Computed values

A Zn atom (bonded to 4 O; 3.80 Å from the defect) at interstitial H (charge +1; as a hydroxyl; nearest metals Zn at 2.5 Å, Zn at 2.5 Å, Zn at 2.6 Å, Zn at 2.6 Å and Zn at 2.6 Å) in amorphous In-Zn-O with In:Zn = 1:3 was studied in LAK on r²SCAN geometries (remark: such values missed their lab check; a learned potential made the glass; includes a lasting rearrangement of the glass), where its ⁶⁷Zn quadrupole coupling C_Q (eQV_zz/h) equals -10.2 MHz.